Simulation summary

[DFT-r2SCAN] tetragonal Y2Ge2O7, (001) facet: γ_surf = 1.2 J/m2
[DFT-r2SCAN] Mg4Al3Cr4SbS16 in P2/m, (110) facet: γ_surf = 0.6 J/m2